Simulation summary

We ran r2SCAN on S_Zn in zinc-blende ZnS (F-43m, No. 216) (net spin 0 μB at charge +2 and 1 μB at charge +1) (remark: the spin is unsure; one charge would lose its carrier to a band; this method missed its lab check) and found that its double donor level (2+/1+) above E_v is -0.18 eV and its double donor level (2+/1+) below E_c is 2.89 eV.

When the O_i-Sn_Si complex in alpha-quartz SiO2 (P3_221, No. 154) (in its lowest form at each charge) is calculated with DD-r2SCAN (remark: not checked against measurements), the donor level (1+/0) above E_v is 3.44 eV, the pressure derivative of the (+1/0) level position above the valence-band maximum is 5 meV/GPa and the linear pressure coefficient of E_CBM − ε(+1/0) is 124 meV/GPa.

When W on Hf's site in HfO2 (Pca21) (net spin 2 μB at charge -2 and 1 μB at charge -3) is calculated with HSE06 (remark: one charge is never the lowest (negative U)), the triple acceptor level (2-/3-) above E_v is 5.12 eV and the triple acceptor level (2-/3-) below E_c is 0.97 eV.

We ran DD-RSH-CAM on Ir_Al in GaAl3P4 (P-43m, No. 215) (an ordered alloy) (remark: spin-orbit coupling matters here, and is left out; less sure for a partly filled d or f shell; a charge may not be stable) and found that its double acceptor level (1-/2-) above E_v is 2.39 eV and its double acceptor level (1-/2-) below E_c is 0.07 eV.

When Te_S–V_S complex with both defects in the same S plane of free-standing monolayer 2H-WS2 is calculated with HSE06 (remark: such values missed their lab check), the acceptor level (0/1-) above E_v is 1.98 eV, the acceptor level (0/1-) below E_c is 0.39 eV and the position of the 0/-1 defect transition level relative to E_vac is -4.14 eV.

When vanadium on W's site in free-standing monolayer WSi2N4 is calculated with dielectric-dependent range-separated hybrid r2SCAN (remark: such values missed their lab check), the acceptor level (0/1-) above E_v is 1.03 eV, the acceptor level (0/1-) below E_c is 2.23 eV and the position of the 0/-1 defect transition level relative to E_vac is -4.76 eV.

When nickel interstitial in amorphous TiO2 (mean over cells' lowest sites) is calculated with DD-PBE0 on r2SCAN geometries (remark: not checked against measurements; a learned potential made the glass), the triple donor level (3+/2+) above E_v is 1.24 eV.

We ran DD-r2SCAN on Zn_Hf in HfZrO4 (Pc, No. 7) (net spin 0 μB at charge 0 and 1 μB at charge -1) (remark: one charge is never the lowest (negative U)) and found that its acceptor level (0/1-) above E_v is 1.90 eV and its acceptor level (0/1-) below E_c is 4.43 eV.

We ran HISS on the S_N-Li_Ga complex in wurtzite GaN (P6_3mc, No. 186) (net spin 2 μB at charge +1 and 1 μB at charge 0) (remark: this method missed its lab check) and found that its donor level (1+/0) above E_v is 0.73 eV and its donor level (1+/0) below E_c is 3.33 eV.

We ran HISS on Pb on Mg's site in MgO (Fm-3m) (net spin 0 μB at charge +2 and 1 μB at charge +1) (remark: this method missed its lab check) and found that its double donor level (2+/1+) above E_v is 3.69 eV and its double donor level (2+/1+) below E_c is 4.12 eV.

We ran HSE06 on Hg_Al in alpha-Al2O3 (net spin 2 μB at charge +1 and 1 μB at charge 0) and found that its donor level (1+/0) above E_v is 1.59 eV and its donor level (1+/0) below E_c is 6.53 eV.

When Bi_Se in MgZn7Se8 (F-43m, No. 216) (an ordered alloy, on the 16e site with 4 Zn neighbours at a mean 2.47 Å) is calculated with DD-RSH-CAM (remark: spin-orbit coupling matters here, and is left out; this method missed its lab check), the double donor level (2+/1+) above E_v is 0.55 eV, the double donor level (2+/1+) below E_c is 2.65 eV, the donor level (1+/0) above E_v is 1.08 eV, the donor level (1+/0) below E_c is 2.12 eV, the acceptor level (0/1-) above E_v is 1.67 eV and the acceptor level (0/1-) below E_c is 1.53 eV.

When Mo_Hf in CdI2-type HfS2 is calculated with HSE06 (remark: less sure for a partly filled d or f shell), the donor level (1+/0) above E_v is 0.27 eV and the donor level (1+/0) below E_c is 1.59 eV.

When the V_N-B_Al complex in wurtzite AlN (P6_3mc, No. 186) (net spin 1 μB at charge 0 and 0 μB at charge -1) is calculated with HISS (remark: this method missed its lab check), the acceptor level (0/1-) above E_v is 5.24 eV and the acceptor level (0/1-) below E_c is 1.38 eV.

When an extra Ni atom in amorphous ZrSiO4 (mean over cells' lowest sites) is calculated with PBEsol on r2SCAN geometries (remark: not checked against measurements; a learned potential made the glass; charge or spin leaves the guest in some cells; an electronic state is unsure; this method may prefer other sites; inside a band), the triple donor level (3+/2+) above E_v is -0.05 eV.

When a vacancy of C next to a vacancy of Si in 4H-SiC (P63mc) (in its lowest form at each charge) is calculated with DD-r2SCAN (remark: the spin is unsure; its two charges lie on unlike sites or axes; not checked against measurements), the donor level (1+/0) above E_v is 1.31 eV, the pressure derivative of the (+1/0) level position above the valence-band maximum is -11 meV/GPa and the linear pressure coefficient of E_CBM − ε(+1/0) is 14 meV/GPa.

We ran HSE06 on Ru_i in 2H-MoTe2 (P6_3/mmc, No. 194) (remark: a lower state may be missing; less sure for a partly filled d or f shell; a charge may not be stable; this method missed its lab check) and found that its double acceptor level (1-/2-) above E_v is 1.20 eV and its double acceptor level (1-/2-) below E_c is 0.01 eV.

We ran r2SCAN with HSE06 band edges on Ba_Al in luzonite Ga3AlAs4 (an ordered alloy) (remark: this method missed its lab check) and found that its donor level (1+/0) above E_v is 0.30 eV, its donor level (1+/0) below E_c is 1.37 eV, its acceptor level (0/1-) above E_v is 0.76 eV and its acceptor level (0/1-) below E_c is 0.91 eV.

We ran HSE06 on Pd_i in YAG (Y3Al5O12) (Ia-3d, No. 230) (remark: a lower state may be missing; less sure for a partly filled d or f shell; the carriers may be the host's own; a charge may not be stable; the host's gap may be too narrow; this method missed its lab check) and found that its transition level (4+/3+) above E_v is 0.49 eV and its transition level (4+/3+) below E_c is 5.80 eV.

We ran HSE06 on interstitial Ag in tetragonal BaTiO3 (P4mm) (remark: the perfect host is probably unstable at 0 K; a lower state may be missing; less sure for a partly filled d or f shell; the host's gap is unsure; this method missed its lab check) and found that its triple donor level (3+/2+) above E_v is 1.36 eV, its triple donor level (3+/2+) below E_c is 1.98 eV, its double donor level (2+/1+) above E_v is 1.82 eV and its double donor level (2+/1+) below E_c is 1.52 eV.

When Sb on Si's site next to interstitial C in diamond cubic Si (Fd-3m) (in its lowest form at each charge) is calculated with HSE06, the donor level (1+/0) above E_v is 0.65 eV, the pressure derivative of the (+1/0) level position above the valence-band maximum is -12 meV/GPa and the linear pressure coefficient of E_CBM − ε(+1/0) is -6 meV/GPa.

We ran DD-r2SCAN on the V_In-Al_Zn complex in InGaZnO4 (P2/m, No. 10) (with its cations ordered, on the In site with 6 O neighbours at a mean 2.19 Å, net spin 1 μB at charge +1 and 2 μB at charge 0, in a metastable form at charge +1) (remark: the same atoms are lower as another defect; may be a broken-symmetry spin state; one charge is never the lowest (negative U); the spin is unsure) and found that its donor level (1+/0) above E_v is 1.22 eV and its donor level (1+/0) below E_c is 2.87 eV.

When the Si_N-Al_Si complex in beta-Si3N4 (P6_3/m, No. 176) (on the N site with 3 Si neighbours at a mean 1.73 Å, net spin 0 μB at charge +2 and 1 μB at charge +1) is calculated with HSE06 (remark: it has rearranged away from the named sites; one charge is never the lowest (negative U)), the double donor level (2+/1+) above E_v is 1.86 eV and the double donor level (2+/1+) below E_c is 3.91 eV.

We ran DD-RSH-CAM on Pb on Ca's site in CaF2 (Fm-3m) (remark: spin-orbit coupling matters here, and is left out; the host's gap may be too wide) and found that its transition level (2+/0) above E_v is 5.52 eV, its transition level (2+/0) below E_c is 7.82 eV, its transition level (0/2-) above E_v is 11.20 eV, its transition level (0/2-) below E_c is 2.15 eV, its triple acceptor level (2-/3-) above E_v is 11.44 eV and its triple acceptor level (2-/3-) below E_c is 1.91 eV.